DFT results

MgZrNi10 [Pmmm]; DFT (r2SCAN); magnetic moment per atom: 0.34 μB per atom
CuPdIrS4 [Imma]; DFT (r2SCAN); bulk modulus K: 114 GPa
Ca2Mn2C2N [C2/m]; DFT (r2SCAN) (remark: metallic, and in good metals electrons carry most of the heat); B/G: 1.81; vl: 6.64 km/s; sound velocity vT (shear mode): 3.74 km/s; Debye-averaged speed of sound: 4.17 km/s; θ_Debye: 528 K; glass limit of κ_lat: 1.4 W/(m·K)
FeCoPd2 [Cm]; DFT (r2SCAN); avg. Bader vol. (Fe): 10.6 Å^3; avg. Bader vol. (Co): 11.2 Å^3; avg. Bader vol. (Pd): 16.0 Å^3